Relaxed structures from a DFT study of CoCp2 adsorbed on bare monoclinic HfO2(001)

They can include metastable forms and reference structures, such as a clean host or a free molecule. Learned potentials proposed many of the starting structures, and made any amorphous part.

A slab (C10CoH10Hf32O64, net moment 1 μB), relaxed in r2SCAN+rVV10 with the first 24 atoms held:
117
Lattice="10.179 0 0 0 10.3684 0 0 0 31" pbc="T T F"
O 4.043 3.686 5
O 9.132 3.686 5
O 4.043 8.87 5
O 9.132 8.87 5
O 1.29 1.035 5.263
O 6.38 1.035 5.263
O 1.29 6.219 5.263
O 6.38 6.219 5.263
Hf 2.806 4.949 5.895
Hf 7.896 4.949 5.895
Hf 2.806 10.133 5.895
Hf 7.896 10.133 5.895
Hf 0.106 2.399 6.099
Hf 5.196 2.399 6.099
Hf 0.106 7.583 6.099
Hf 5.196 7.583 6.099
O 1.55 3.67 6.667
O 6.64 3.67 6.667
O 1.55 8.854 6.667
O 6.64 8.854 6.667
O 3.633 1.3 6.998
O 8.723 1.3 6.998
O 3.633 6.484 6.998
O 8.723 6.484 6.998
O 3.925 3.963 7.602
O 9.024 3.97 7.551
O 9.021 9.143 7.58
O 3.926 9.162 7.598
O 0.875 1.598 7.979
O 5.957 1.599 7.994
O 0.873 6.788 7.988
O 5.96 6.779 8.005
Hf 7.575 2.798 8.444
Hf 2.471 2.798 8.475
Hf 2.467 7.995 8.469
Hf 7.557 8.003 8.47
Hf 4.734 0.249 8.83
Hf 9.86 0.212 8.815
Hf 4.755 5.403 8.837
Hf 9.825 5.417 8.801
O 6.303 4.129 9.313
O 1.247 4.192 9.269
O 1.255 9.354 9.296
O 6.317 9.383 9.278
O 3.176 1.291 9.731
O 8.297 1.295 9.705
O 3.189 6.491 9.74
O 8.258 6.481 9.739
O 8.705 3.843 10.074
O 3.606 3.843 10.23
O 3.594 9.027 10.21
O 8.662 9.014 10.168
O 0.505 1.007 10.615
O 5.547 1.03 10.711
O 5.516 6.149 10.694
O 0.434 6.179 10.652
Hf 7.162 4.91 11.096
Hf 2.048 4.962 11.076
Hf 7.139 10.117 11.083
Hf 2.09 10.184 11.122
Hf 9.464 2.413 11.385
Hf 9.346 7.511 11.492
Hf 4.307 7.553 11.467
Hf 4.391 2.442 11.571
O 0.916 3.545 11.884
O 5.88 8.744 11.885
O 0.704 8.886 11.913
O 5.943 3.661 12.093
O 7.979 1.249 12.296
O 2.91 1.285 12.394
O 7.798 6.392 12.386
O 2.715 6.503 12.36
O 8.44 3.85 12.62
O 8.204 9.069 12.816
O 3.14 4.005 12.949
O 3.1 9.15 12.912
O 0.174 1.573 13.253
O 10.161 6.777 13.289
O 5.1 6.697 13.408
O 5.233 1.691 13.469
Hf 1.395 8.094 13.732
Hf 7.053 2.638 13.753
Hf 1.563 2.902 13.836
Hf 6.659 7.975 13.792
Hf 9.148 0.166 13.917
Hf 4.007 0.268 14.079
Hf 8.797 5.346 14.131
Hf 3.58 5.677 14.064
O 0.359 4.246 14.594
O 5.527 9.391 14.594
O 0.374 9.406 14.758
O 7.933 1.249 14.936
O 7.349 4.174 14.9
O 2.718 1.581 15.007
O 7.845 6.949 14.963
O 2.508 6.997 14.966
H 5.267 4.897 15.354
H 3.322 8.768 15.766
C 4.551 4.335 15.975
H 2.415 5.207 15.961
C 3.124 4.412 16.185
C 3.275 9.459 16.601
Co 3.284 1.137 16.768
C 5.073 3.377 16.828
H 6.12 3.123 16.901
H 1.068 9.748 16.877
C 2.81 3.526 17.226
H 5.423 9.64 17.163
C 2.062 9.88 17.27
C 4.388 9.821 17.407
C 4.011 2.89 17.653
H 1.844 3.473 17.706
C 3.872 0.141 18.526
C 2.439 0.157 18.452
H 4.174 2.538 18.658
H 1.777 0.635 19.157
H 4.466 0.576 19.315

A slab (C10CoH10Hf32O64, net moment 1 μB), relaxed in r2SCAN+rVV10 with the first 24 atoms held:
117
Lattice="10.179 0 0 0 10.3684 0 0 0 31" pbc="T T F"
O 4.043 3.686 5
O 9.132 3.686 5
O 4.043 8.87 5
O 9.132 8.87 5
O 1.29 1.035 5.263
O 6.38 1.035 5.263
O 1.29 6.219 5.263
O 6.38 6.219 5.263
Hf 2.806 4.949 5.895
Hf 7.896 4.949 5.895
Hf 2.806 10.133 5.895
Hf 7.896 10.133 5.895
Hf 0.106 2.399 6.099
Hf 5.196 2.399 6.099
Hf 0.106 7.583 6.099
Hf 5.196 7.583 6.099
O 1.55 3.67 6.667
O 6.64 3.67 6.667
O 1.55 8.854 6.667
O 6.64 8.854 6.667
O 3.633 1.3 6.998
O 8.723 1.3 6.998
O 3.633 6.484 6.998
O 8.723 6.484 6.998
O 3.923 3.968 7.6
O 9.019 3.967 7.587
O 3.924 9.149 7.594
O 9.014 9.152 7.594
O 0.874 1.602 7.983
O 5.963 1.601 7.988
O 0.873 6.786 7.988
O 5.959 6.79 7.991
Hf 2.458 2.819 8.476
Hf 7.556 2.817 8.466
Hf 2.462 8.001 8.476
Hf 7.552 8.001 8.471
Hf 4.744 0.235 8.815
Hf 9.835 0.241 8.816
Hf 4.743 5.425 8.821
Hf 9.834 5.421 8.817
O 1.233 4.185 9.293
O 6.33 4.194 9.273
O 1.23 9.366 9.29
O 6.317 9.358 9.294
O 3.199 1.322 9.726
O 8.287 1.324 9.722
O 3.19 6.501 9.732
O 8.283 6.508 9.728
O 3.588 3.866 10.225
O 8.69 3.868 10.189
O 3.582 9.036 10.213
O 8.669 9.048 10.209
O 0.475 1.022 10.634
O 5.544 0.991 10.649
O 0.458 6.197 10.652
O 5.542 6.18 10.667
Hf 7.136 4.945 11.104
Hf 2.051 4.972 11.123
Hf 2.045 10.142 11.115
Hf 7.125 10.128 11.119
Hf 4.327 2.369 11.463
Hf 9.427 2.387 11.454
Hf 4.309 7.545 11.491
Hf 9.398 7.559 11.467
O 5.958 3.53 11.888
O 0.79 8.801 11.939
O 0.852 3.591 11.951
O 5.9 8.77 11.962
O 2.845 1.247 12.35
O 7.956 1.228 12.331
O 2.828 6.422 12.361
O 7.924 6.407 12.352
O 8.29 3.884 12.883
O 3.139 9.101 12.909
O 8.23 9.071 12.934
O 3.179 3.913 12.991
O 0.154 1.534 13.262
O 5.228 1.518 13.273
O 0.112 6.723 13.282
O 5.197 6.721 13.324
Hf 1.592 2.812 13.834
Hf 6.744 2.751 13.769
Hf 1.574 8 13.815
Hf 6.653 7.984 13.846
Hf 3.966 0.246 14.035
Hf 9.09 0.231 14.021
Hf 9.029 5.439 14.029
Hf 3.963 5.418 14.151
O 5.67 4.176 14.568
O 0.367 4.159 14.672
O 0.403 9.362 14.696
O 5.471 9.352 14.694
O 7.866 1.478 14.942
O 2.735 6.822 14.919
O 2.739 1.509 14.957
O 7.811 6.705 14.959
H 3.724 3.371 16.087
C 3.522 4.368 16.466
H 5.597 5.168 16.824
H 1.344 4.261 16.983
C 4.539 5.241 17.028
C 2.296 4.749 17.121
C 2.513 5.95 17.849
C 3.894 6.253 17.797
H 4.384 7.095 18.263
H 1.756 6.517 18.367
H 4.071 1.585 18.57
Co 3.624 4.383 18.635
C 3.998 2.417 19.252
H 6.079 3.213 19.318
C 5.049 3.289 19.632
H 1.81 2.532 19.677
C 2.801 2.934 19.821
C 4.518 4.281 20.532
C 3.137 4.054 20.659
H 5.08 5.08 20.989
H 2.438 4.649 21.226

A slab (C10CoH10Hf32O64, net moment 1 μB), relaxed in r2SCAN+rVV10 with the first 24 atoms held:
117
Lattice="10.179 0 0 0 10.3684 0 0 0 31" pbc="T T F"
O 4.043 3.686 5
O 9.132 3.686 5
O 4.043 8.87 5
O 9.132 8.87 5
O 1.29 1.035 5.263
O 6.38 1.035 5.263
O 1.29 6.219 5.263
O 6.38 6.219 5.263
Hf 2.806 4.949 5.895
Hf 7.896 4.949 5.895
Hf 2.806 10.133 5.895
Hf 7.896 10.133 5.895
Hf 0.106 2.399 6.099
Hf 5.196 2.399 6.099
Hf 0.106 7.583 6.099
Hf 5.196 7.583 6.099
O 1.55 3.67 6.667
O 6.64 3.67 6.667
O 1.55 8.854 6.667
O 6.64 8.854 6.667
O 3.633 1.3 6.998
O 8.723 1.3 6.998
O 3.633 6.484 6.998
O 8.723 6.484 6.998
O 3.923 3.967 7.601
O 9.019 3.966 7.588
O 3.925 9.149 7.593
O 9.014 9.152 7.593
O 0.874 1.602 7.983
O 5.963 1.601 7.989
O 0.873 6.786 7.988
O 5.959 6.79 7.991
Hf 2.458 2.819 8.476
Hf 7.556 2.817 8.467
Hf 2.462 8.001 8.475
Hf 7.551 8.002 8.471
Hf 4.744 0.235 8.814
Hf 9.833 0.242 8.816
Hf 4.744 5.425 8.821
Hf 9.835 5.421 8.817
O 1.232 4.184 9.294
O 6.33 4.194 9.274
O 1.229 9.367 9.287
O 6.317 9.358 9.294
O 3.199 1.322 9.724
O 8.286 1.325 9.724
O 3.191 6.501 9.73
O 8.283 6.507 9.729
O 3.588 3.866 10.227
O 8.69 3.869 10.194
O 3.582 9.035 10.21
O 8.668 9.048 10.208
O 0.473 1.023 10.636
O 5.542 0.989 10.65
O 0.457 6.196 10.651
O 5.542 6.179 10.667
Hf 7.136 4.947 11.105
Hf 2.049 4.971 11.124
Hf 2.045 10.14 11.111
Hf 7.124 10.127 11.121
Hf 4.328 2.369 11.463
Hf 9.426 2.386 11.458
Hf 4.306 7.543 11.49
Hf 9.396 7.557 11.465
O 5.964 3.527 11.887
O 0.789 8.8 11.934
O 0.854 3.588 11.956
O 5.899 8.768 11.962
O 2.847 1.244 12.345
O 7.952 1.229 12.334
O 2.828 6.418 12.358
O 7.923 6.408 12.355
O 8.294 3.883 12.897
O 3.139 9.095 12.902
O 8.229 9.072 12.931
O 3.186 3.905 12.997
O 0.148 1.537 13.268
O 5.228 1.521 13.277
O 0.114 6.72 13.276
O 5.195 6.718 13.322
Hf 1.598 2.803 13.836
Hf 6.738 2.756 13.774
Hf 1.569 8.001 13.812
Hf 6.659 7.973 13.841
Hf 3.97 0.234 14.026
Hf 9.082 0.233 14.024
Hf 9.044 5.434 14.037
Hf 3.981 5.403 14.155
O 5.655 4.189 14.555
O 0.4 4.169 14.683
O 5.472 9.338 14.693
O 0.391 9.359 14.692
O 2.719 1.468 14.948
O 7.857 1.482 14.947
O 2.72 6.82 14.917
O 7.825 6.704 14.959
H 2.374 4.771 16.393
C 3.433 4.615 16.575
H 3.569 2.409 16.904
C 4.021 3.381 17.028
C 4.329 5.656 17.045
H 4.139 6.716 16.965
C 5.329 3.643 17.52
C 5.521 5.045 17.536
H 6.043 2.898 17.839
H 6.407 5.57 17.856
Co 3.891 4.552 18.704
H 1.127 4.83 19.281
C 2.091 4.741 19.756
H 2.381 2.533 19.912
H 2.8 6.851 19.879
C 2.765 3.529 20.073
C 2.982 5.802 20.056
C 4.024 3.851 20.687
C 4.163 5.249 20.666
H 4.756 3.139 21.036
H 5.019 5.812 21.004

A slab (C10CoH10Hf32O64, net moment 1 μB), relaxed in r2SCAN+rVV10 with the first 24 atoms held:
117
Lattice="10.179 0 0 0 10.3684 0 0 0 31" pbc="T T F"
O 4.043 3.686 5
O 9.132 3.686 5
O 4.043 8.87 5
O 9.132 8.87 5
O 1.29 1.035 5.263
O 6.38 1.035 5.263
O 1.29 6.219 5.263
O 6.38 6.219 5.263
Hf 2.806 4.949 5.895
Hf 7.896 4.949 5.895
Hf 2.806 10.133 5.895
Hf 7.896 10.133 5.895
Hf 0.106 2.399 6.099
Hf 5.196 2.399 6.099
Hf 0.106 7.583 6.099
Hf 5.196 7.583 6.099
O 1.55 3.67 6.667
O 6.64 3.67 6.667
O 1.55 8.854 6.667
O 6.64 8.854 6.667
O 3.633 1.3 6.998
O 8.723 1.3 6.998
O 3.633 6.484 6.998
O 8.723 6.484 6.998
O 3.925 3.961 7.597
O 9.017 3.966 7.595
O 3.921 9.152 7.594
O 9.016 9.155 7.594
O 0.872 1.606 7.993
O 5.965 1.597 7.98
O 0.865 6.795 7.992
O 5.961 6.79 7.993
Hf 2.459 2.821 8.483
Hf 7.56 2.803 8.467
Hf 2.457 8.008 8.472
Hf 7.551 8.006 8.472
Hf 4.738 0.244 8.813
Hf 9.835 0.239 8.823
Hf 4.752 5.414 8.81
Hf 9.825 5.428 8.819
O 1.242 4.207 9.284
O 6.337 4.183 9.271
O 1.226 9.364 9.31
O 6.309 9.359 9.292
O 3.2 1.327 9.732
O 8.29 1.313 9.714
O 3.2 6.499 9.698
O 8.258 6.501 9.731
O 3.607 3.875 10.225
O 8.707 3.867 10.217
O 3.567 9.041 10.212
O 8.658 9.033 10.204
O 5.56 1.011 10.629
O 0.476 1.019 10.657
O 0.424 6.191 10.657
O 5.518 6.152 10.681
Hf 7.135 4.942 11.102
Hf 2.06 5.017 11.097
Hf 2.035 10.133 11.138
Hf 7.131 10.138 11.103
Hf 4.364 2.389 11.47
Hf 9.484 2.423 11.487
Hf 4.281 7.542 11.465
Hf 9.347 7.532 11.495
O 6.043 3.49 11.915
O 0.945 3.583 11.942
O 5.857 8.797 11.946
O 0.738 8.818 11.974
O 2.682 6.574 12.248
O 8.009 1.231 12.309
O 2.86 1.271 12.355
O 7.884 6.36 12.366
O 3.119 9.103 12.925
O 8.204 9.057 12.894
O 8.406 3.835 13.006
O 3.321 3.934 12.998
O 5.278 1.469 13.252
O 0.198 1.579 13.323
O 0.019 6.734 13.318
O 5.11 6.72 13.337
Hf 6.884 2.591 13.759
Hf 1.705 2.829 13.818
Hf 1.603 7.873 13.754
Hf 6.561 8.055 13.825
Hf 9.221 0.117 13.968
Hf 3.954 0.264 14.036
Hf 8.972 5.454 14.178
Hf 4.216 5.249 14.282
O 5.811 4.027 14.605
O 0.654 4.345 14.633
O 0.496 9.272 14.693
O 5.375 9.36 14.741
O 2.542 6.397 14.849
O 7.901 1.223 14.909
O 7.684 6.832 14.902
O 2.801 1.572 14.976
H 7.453 4.413 16.109
Co 1.595 5.251 16.104
H 5.934 6.092 16.198
C 8.473 4.406 16.489
C 4.941 6.022 16.634
H 8.902 2.239 16.672
H 4.587 3.82 16.75
C 4.206 4.826 16.843
C 9.199 3.254 16.885
C 9.187 5.554 16.913
H 8.81 6.565 16.931
H 4.507 8.139 17.116
C 4.217 7.1 17.186
C 0.163 3.66 17.555
C 0.182 5.099 17.59
C 3.027 5.181 17.588
C 3.066 6.602 17.786
H 0.899 3.002 17.997
H 2.554 4.478 18.259
H 2.332 7.189 18.32
H 0.658 5.695 18.357
